cubic Er$_3$InC in Pm$\bar{3}$m, #221, lattice fixed to that of Er$_3$InO / HISS / near-Fermi-level density of states (DOS, window half-width ≈ 0.2 eV): 0.069 states/eV per atom / spin polarization ratio near the Fermi energy: 15.42 % / maximum spin magnetic moment on a single atom: 2.989 μ_B
tetragonal BaAu$_2$GaGe in I$\bar{4}$m2, #119, -1.5% (110) biaxial strain / GGA-PBEsol / near-Fermi-level density of states (DOS, window half-width ≈ 0.2 eV): 0.458 states/eV per atom / energy relative to the unstrained structure: 2.212 meV per atom / mean in-plane stress σ$_∥$ (positive = tensile): -0.988 GPa
hexagonal MgScZn in P$\bar{6}$2m, #189 / GGA-PBEsol / near-Fermi-level density of states (DOS, window half-width ≈ 0.2 eV): 0.710 states/eV per atom
cubic Zr$_3$AlC in Pm$\bar{3}$m, #221 / optB88-vdW / near-Fermi-level density of states (DOS, window half-width ≈ 0.2 eV): 0.477 states/eV per atom